DFT results

DFT-PBEsol gives an uncharged 180-degree domain wall in monolayer SnGeTe2 with the SnS structure (Sn and Te below, Ge and Te above) (started on a row with a lower metal, two walls per 10 cells) (remark: not checked against measurements; the wall may be at a saddle, and functionals differ widely) a σ_DW (negative if stripe domains are more stable) of 20.08 meV/Å, a width of the domain wall from the steepest gradient between rows of 10.3 Å and a polar displacement ratio u_max/u_0 (peak between walls over uniform layer) of 0.95. DFT-PBEsol gives an uncharged 180° domain wall in a CuInP2S6-type monolayer of CuYP2S6 (started between two rows of mobile ions, two walls per 2 cells) (remark: not checked against measurements; the wall may be at a saddle, and functionals differ widely) a σ_DW (negative if stripe domains are more stable) of -7.89 meV/Å and a polar displacement ratio u_max/u_0 (peak between walls over uniform layer) of 1.06. DFT-PBEsol predicts that an uncharged 180-degree domain wall in monolayer SnGeSe2 with the SnS structure (Sn and Se below, Ge and Se above) (started on a row with a lower metal, two walls per 6 cells) (remark: not checked against measurements; the wall may be at a saddle, and functionals differ widely) has a σ_DW (negative if stripe domains are more stable) of 27.28 meV/Å and a polar displacement ratio u_max/u_0 (peak between walls over uniform layer) of 0.93. DFT-PBEsol predicts that an uncharged 180° domain wall in an SnS-type monolayer of Ge2STe (Ge and S above, Ge and Te below) (started on a row with a lower metal, two walls per 10 cells) (remark: not checked against measurements; the wall may be at a saddle, and functionals differ widely) has a σ_DW (negative if stripe domains are more stable) of 56.35 meV/Å, a width of the domain wall from the steepest gradient between rows of 4.5 Å and a polar displacement ratio u_max/u_0 (peak between walls over uniform layer) of 0.98.